According to MACE-MPA-0 (machine-learned potential), ordered In0.5Ga0.5Sb in #156 has a lowest optical phonon frequency at Γ (imaginary shown as negative) of 24.10 cm^-1.